## shandite-type Co3InSnS2, neutral In vacancy defect (VIn), at the In-rich extreme
r2SCAN meta-GGA results
defect formation energy: 2.73 eV

## PdAsS [P213], neutral As vacancy, As-rich
r2SCAN meta-GGA results
defect formation energy: 1.59 eV

## cubic Fe3Ir [Fm-3m, #225], neutral Fe vacancy defect (VFe), at the Fe-rich extreme
r2SCAN meta-GGA results
defect formation energy: 1.75 eV

## rhombohedral ScTiN2 [R-3m, #166], neutral N vacancy defect (VN), at the N-rich extreme
r2SCAN meta-GGA results
defect formation energy: 3.82 eV

## orthorhombic BiAlO3 [Pcca, #54], neutral O vacancy defect (VO), at the O-rich extreme
r2SCAN meta-GGA results
defect formation energy: 4.74 eV

## tetragonal AgZn2GaSe4 [I-42m, #121], neutral Se vacancy defect (VSe), at the Se-rich extreme
HSE06 hybrid DFT results
defect formation energy: 2.94 eV

## tetragonal LiGa3As2Te2 [P-4m2, #115], neutral Ga vacancy defect (VGa), at the Ga-rich extreme
r2SCAN meta-GGA results
defect formation energy: 3.18 eV

## PdZnIn [Pnma], neutral Zn vacancy, Zn-rich
r2SCAN meta-GGA results
defect formation energy: 0.85 eV

## beta-Bi2Ti4O11, neutral O vacancy defect (VO), at the O-rich extreme
r2SCAN meta-GGA results
defect formation energy: 3.76 eV

## Ca3Au2Bi2 [Cmmm], neutral Bi vacancy, Bi-rich
r2SCAN+rVV10 results
defect formation energy: 1.52 eV

## MgCdGe2As4 [I-4], neutral Cd vacancy, Cd-rich
r2SCAN+rVV10 results
defect formation energy: 2.32 eV

## tetragonal SrAu2In2 [P4/nmm, #129], neutral Au vacancy defect (VAu), at the Au-rich extreme
r2SCAN meta-GGA results
defect formation energy: 0.85 eV

## InRuO4 [P2/c], neutral O vacancy, O-rich
r2SCAN meta-GGA results
defect formation energy: 3.44 eV

## Rb3BiSe3 [P213], neutral Se vacancy, Se-rich
r2SCAN+rVV10 results
defect formation energy: 2.38 eV

## monoclinic BaSc2Si3O10 [P21/m, #11], neutral O vacancy defect (VO), at the O-rich extreme
r2SCAN meta-GGA results
defect formation energy: 5.56 eV

## cubic Li3NbS4 [P-43m, #215], neutral S vacancy defect (VS), at the S-rich extreme
r2SCAN meta-GGA results
defect formation energy: 4.10 eV

## monoclinic Ba2Bi2O5 [P21/c, #14], neutral Bi vacancy defect (VBi), at the Bi-rich extreme
r2SCAN+rVV10 results
defect formation energy: 4.86 eV

## trigonal Mg2Ga2Se5 [P-3m1, #164], neutral Se vacancy defect (VSe), at the Se-rich extreme
r2SCAN meta-GGA results
defect formation energy: 1.74 eV

## CaIrCu [Imma], neutral Ca vacancy, Ca-rich
r2SCAN meta-GGA results
defect formation energy: 1.92 eV

## rosiaite (PbSb2O6), neutral O vacancy defect (VO), at the O-rich extreme
r2SCAN meta-GGA results
defect formation energy: 3.78 eV

## hexagonal Zr2MnFe3 [P63/mmc, #194], neutral Mn vacancy defect (VMn), at the Mn-rich extreme
r2SCAN meta-GGA results
defect formation energy: 2.54 eV

## MgGeTeO6 [P-31c], neutral O vacancy, O-rich
r2SCAN meta-GGA results
defect formation energy: 3.18 eV

## orthorhombic CuGaTeSe [I212121, #24], neutral Te vacancy defect (VTe), at the Te-rich extreme
r2SCAN+rVV10 results
defect formation energy: 2.54 eV

## orthorhombic La3Ni2O7 [Cmcm, #63], neutral O vacancy defect (VO), at the O-rich extreme
r2SCAN meta-GGA results
defect formation energy: 2.63 eV

## monoclinic Fe2Pd5 [C2/c, #15], neutral Fe vacancy defect (VFe), at the Fe-rich extreme
r2SCAN meta-GGA results
defect formation energy: 1.40 eV

## SrRu2O6 [P-31m], neutral O vacancy, O-rich
r2SCAN meta-GGA results
defect formation energy: 3.25 eV

## orthorhombic K2Ag2GeS4 [Fddd, #70], neutral Ag vacancy defect (VAg), at the Ag-rich extreme
r2SCAN meta-GGA results
defect formation energy: 1.17 eV

## monoclinic KAuI4 [P21/c, #14], neutral I vacancy defect (VI), at the I-rich extreme
r2SCAN+rVV10 results
defect formation energy: 0.98 eV

## cubic La4Ir6O19 [I23, #197], neutral O vacancy defect (VO), at the O-rich extreme
r2SCAN meta-GGA results
defect formation energy: 2.79 eV

## Ge4Se3S [P-1], neutral Ge vacancy, Ge-rich
r2SCAN+rVV10 results
defect formation energy: 1.21 eV

## cubic PrNiBi [F-43m, #216], neutral Ni vacancy defect (VNi), at the Ni-rich extreme
r2SCAN meta-GGA results
defect formation energy: -0.20 eV

## tetragonal Fe3Ir4 [I4/mmm, #139], neutral Fe vacancy defect (VFe), at the Fe-rich extreme
r2SCAN meta-GGA results
defect formation energy: 1.75 eV